Task: estimate the r2SCAN meta-GGA result for BaNiSn3 [Pmn21, no. 31].
Answer: imaginary part of the dielectric constant due to interband transitions at 0.5 eV 70, imaginary part of the dielectric constant due to interband transitions at 0.75 eV 53, imaginary part of the dielectric constant due to interband transitions at 1 eV 46, imaginary part of the dielectric constant due to interband transitions at 1.25 eV 42, imaginary part of the dielectric constant due to interband transitions at 1.5 eV 34 and imaginary part of the dielectric constant due to interband transitions at 2 eV 20